Formula; Space group; System; Functional; Remark; Result
tetragonal GaMnGe; P4/nmm, No. 129; biaxial ε_∥ = +1.2%, (001) plane; CHGNet 0.3.0 (machine-learned potential); doubtful: it relaxed to a cell whose proportions differ from the given one's by over 8%; average volume per atom 15.8 Å³ per atom
rhombohedral Pb₂NaLiCl₆; R3, No. 146; R3 ordering, 38% unlike pairs; PET-OMAD-S (machine-learned potential); -; energy relative to the R3 ordering with 100% unlike pairs 15.30 meV atom⁻¹